{"formula": "titanium disilicide", "sg": "Fddd", "case": "self-supporting film (orientation (111), thickness 1.24 nm), cell setting a shortest and c longest, 20 layers thick, Si termination top and bottom with the cut 0.28 Å above the next Si layer, ordered adsorbed Cl at 4.4 nm⁻² on the top side only, 300 K, current flowing along [1-10]", "xc": "RPBE on rescaled r2SCAN geometries", "remark": "not checked against measurements; for the clean film: partly reconstructed from the ideal cut", "ballistic conductance relative to the clean film along the same crystal direction": 0.926}